First-principles data

PBE0-D3(BJ) on r2SCAN+rVV10 geometries run on MgAl2O4 glass, reaction Mg-O + HF → Mg-F + H-O of one molecule with one Mg-O bond, one 2.01 Å bond, chosen for its low-lying saddle point, between the attacked Mg (bonded to 5 O) and the leaving O (bonded to 2 Al and 1 Mg, at 98° and 151° to the bond) (remark: a learned potential made the glass; the attacked bond doesn't fully break) finished: calculated zone-centre energy gap of the cell at the reaction's saddle point = 6.15 eV, calculated cell bandgap at the Γ point after the reaction = 6.20 eV
PBE0-D3(BJ) on r2SCAN+rVV10 geometries run on HfSiO4 glass, reaction Hf-O + H2S → Hf-SH + H-O of one molecule with one Hf-O bond, a single 1.97 Å bond, picked for its low product energy, between the attacked Hf (bound to 6 O) and the leaving O (bound to 2 Hf, bond angle 107°) (remark: a learned potential made the glass) finished: calculated E_g (Γ point, unreacted cell without the molecule) = 6.72 eV, calculated E_g(Γ) of the cell in the reactant complex = 6.63 eV
PBE0-D3(BJ) on r2SCAN+rVV10 geometries run on normal-density SiO2 continuous random network generated by bond switching, reaction Si-O + HBr → Si-Br + H-O of one molecule with one Si-O bond, at a typical Si–O–Si linkage of 155°, breaking bond 1.6 Å, target Si bonded to 4 O, leaving O to 2 Si (remark: the glass is a bond-switching model; the attacked bond doesn't fully break) finished: calculated zone-centre energy gap of the cell at the reaction's saddle point = 6.00 eV, calculated cell bandgap at the Γ point after the reaction = 6.49 eV
PBE0-D3(BJ) on r2SCAN+rVV10 geometries run on amorphous TiSi2O6, reaction Ti-O + NH3 → Ti-NH2 + H-O of one molecule with one Ti-O bond, at one 2.18 Å bond picked for a low product, with the attacked Ti bonded to 6 O, and the leaving O to 3 Ti at angles of 92° and 98° to the bond (remark: a learned potential made the glass) finished: calculated E_g (Γ point, unreacted cell without the molecule) = 5.79 eV, calculated E_g(Γ) of the cell in the reactant complex = 5.57 eV, calculated zone-centre energy gap of the cell at the reaction's saddle point = 5.44 eV, calculated cell bandgap at the Γ point after the reaction = 5.55 eV
r2SCAN+rVV10 run on Hf2Si2O5N2 glass, reaction Hf-O + HBr → Hf-Br + H-O of one molecule with one Hf-O bond, at one 2.02 Å bond picked for a low transition state, with the attacked Hf bonded to 3 O and 2 N, and the leaving O to 1 Si and 1 Hf at an angle of 104° to the bond (remark: a learned potential made the glass; the attacked bond doesn't fully break) finished: calculated zone-centre energy gap of the cell at the reaction's saddle point = 3.24 eV, calculated cell bandgap at the Γ point after the reaction = 3.25 eV
PBE0-D3(BJ) on r2SCAN+rVV10 geometries run on La2O3 glass, reaction La-O + H2O → La-OH + H-O of one molecule with one La-O bond, single representative site, r(La–O) = 2.35 Å, 6 O on the attacked La, 4 La on the leaving O, angles to the bond 92°/100°/159° (remark: a learned potential made the glass; the molecule splits at another bond first; the attacked bond doesn't fully break) finished: calculated cell bandgap at the Γ point after the reaction = 5.66 eV
PBE0-D3(BJ) on r2SCAN+rVV10 geometries run on amorphous hydrogenated silicon-rich nitride (SiN:H) with 13 atomic percent hydrogen (simulation cell Si52N56H16), reaction Si-H + H2 → Si-H + H2 of one molecule with one Si-H bond, at one 1.5 Å bond picked for a low transition state, with the attacked Si bonded to 1 H, 1 N and 2 Si, and the leaving H to 1 Si (remark: the glass is a bond-switching model) finished: calculated E_g (Γ point, unreacted cell without the molecule) = 4.09 eV, calculated E_g(Γ) of the cell in the reactant complex = 4.22 eV